r²SCAN on r²SCAN+rVV10 geometries predicts that intact adsorbed C2H4 on bare CoSi2(111), ending in a Si-Co-Si trilayer (coverage 0.91 per nm²) has a work function with the adsorbate of 4.82 eV.
r²SCAN on r²SCAN+rVV10 geometries predicts that intact adsorbed acetic acid on bare Ir(111) (coverage 0.98 per nm²) has a work function with the adsorbate of 4.42 eV.
r²SCAN on r²SCAN+rVV10 geometries predicts that intact adsorbed MoO2Cl2 on Ru(0001)-(2×2) with 0.25 ML of O in hcp sites (adsorbed at a surface density of 0.99 × 10¹⁴ per cm²) (remark: at best metastable, as a reacted form is lower) has a work function with the adsorbate of 5.69 eV.
r²SCAN on r²SCAN+rVV10 geometries predicts that intact adsorbed BuSH on bare Cu(111) slab (adsorbed at a surface density of 1.14 × 10¹⁴ per cm²) has a work function with the adsorbate of 3.76 eV.
r²SCAN on r²SCAN+rVV10 geometries predicts that intact adsorbed Sn(NMe2)4 on bare Mo(110) slab (adsorbed at a surface density of 0.89 × 10¹⁴ per cm²) (remark: at best metastable, as a reacted form is lower) has a work function with the adsorbate of 3.67 eV.
r²SCAN on r²SCAN+rVV10 geometries predicts that reacted SiH3 (split into SiH2 (on Ni and Si) and H (on Si)) on bare Pnma-NiSi(010) (shortest cell edge along b) (adsorbed at a surface density of 0.89 × 10¹⁴ per cm²) (remark: the thin slab distorts; the surface is metastable, as it has a lower form; other products may be lower) has a work function with the adsorbate of 4.76 eV.
r²SCAN on r²SCAN+rVV10 geometries gives intact adsorbed CH3 on bare RuAl(110) (coverage 1.00 per nm²) a work function with the adsorbate of 4.46 eV.
r²SCAN on r²SCAN+rVV10 geometries predicts that reacted acetic acid (split into C2H3O (on Al and Ni) and OH (on Al and Ni)) on NiAl(110) (clean surface) (adsorbed at a surface density of 1.08 × 10¹⁴ per cm²) (remark: other products may be lower) has a work function with the adsorbate of 4.16 eV.